Computed values

Sb2Te3, antimony recoil atom, tetradymite structure, bonded to 6 Te, 140-atom cell at 0 K, at r2SCAN+rVV10's lattice, kicked about 3° off [0001], 53° from pointing at a bonded neighbour, on a line that passes 2.2 Å from the Te atom 4.8 Å ahead, one trajectory after a recoil of 4.38 eV by r2SCAN molecular dynamics -> final count of defect atoms (interstitials + shifted atoms + antisites) 1, number of atoms that replaced another atom of the same element 0.00, final distance of the primary recoil atom from its original lattice site 2.6 Å